{"compound": "Zr2Sn2S7Se", "space_group": "Pm", "method": "r2SCAN+D3(BJ)", "remark": "doubtful: the gap is so narrow that the bands may be inverted", "mean electron mass [electron masses]": 0.52}
{"compound": "Zr5TaRu8Al2", "space_group": "P2/m", "method": "PET-OMat-S (machine-learned potential)", "bulk modulus [GPa]": 190}
{"compound": "RhPoBr", "space_group": "C2/m, No. 12", "system": "freestanding sheet, 2L", "method": "r2SCAN+D3(BJ)", "ionization potential [eV]": 5.07}
{"compound": "InMg₂Ba₆(1 0 0)", "space_group": "Fmmm, No. 69", "system": "d_slab = 6.1 Å", "method": "r2SCAN", "mean distance to the nearest neighbour [Å]": 3.552, "distance between the film's outermost nuclei [Å]": 3.172, "shortest distance between two atoms [Å]": 3.459}
{"compound": "Y₃La₅Sb₈", "space_group": "R3̄m, No. 166", "method": "optB88-vdW", "calculated gap between filled and empty levels [eV]": 0.000}
{"compound": "Zr₃Te₂Se", "space_group": "Cmcm, No. 63", "method": "HISS+SOC", "volume [Å³ per atom]": 22.3}
{"compound": "CaGe2P2", "space_group": "R-3m", "system": "sheet, 2 layers", "method": "HSE06", "density of states within about 0.2 eV of the Fermi level [states/eV per atom]": 0.056}
{"compound": "InNbO4", "space_group": "P2/c", "method": "PBEsol+DMFT", "largest lasting moment of a d shell in the paramagnet [μB]": 0.056, "largest instantaneous moment of a d shell [μB]": 1.355}
{"compound": "V2Co2Au", "space_group": "P4/mbm", "system": "(100) surface, 13.6 Å film", "method": "HSE06", "remark": "doubtful: it includes the strain energy of another functional's geometry", "surface energy [J/m²]": 2.58}
{"compound": "CuNi₄CoMo₂", "space_group": "P4/mmm, No. 123", "method": "r2SCAN", "net moment [μB per atom]": 0.53}
{"compound": "AuIrLa₃(1 1 0)", "space_group": "Cmcm, No. 63", "system": "d_slab = 11.9 Å", "method": "r2SCAN+SOC", "remark": "doubtful: it includes the strain energy of another functional's geometry", "surface energy [J/m²]": 0.94}
{"compound": "UZr₃S₄Se₄", "space_group": "Pm, No. 6", "method": "MACE-MPA-0 (machine-learned potential)", "energy of formation [eV per atom]": -1.31}
{"compound": "AuLiH₂(112̄0)", "space_group": "R3̄m, No. 166", "system": "d_slab = 11.0 Å", "method": "sX-LDA", "calculated band gap [eV]": 1.87}
{"compound": "PdLiH", "space_group": "P4/mmm, No. 123", "system": "neutral O interstitial, 48-atom supercell", "method": "HISS", "density of states within about 0.4 eV of the Fermi level [states/eV per atom]": 0.110}
{"compound": "Nb2Cr3Co", "space_group": "R-3m", "method": "r2SCAN", "density of states within about 0.4 eV of the Fermi level [states/eV per atom]": 1.304}
{"compound": "V2Ru2Ga", "space_group": "Cmcm", "system": "(001) surface, 8.3 Å film", "method": "r2SCAN", "density of states within about 0.2 eV of the Fermi level [states/eV per atom]": 0.795}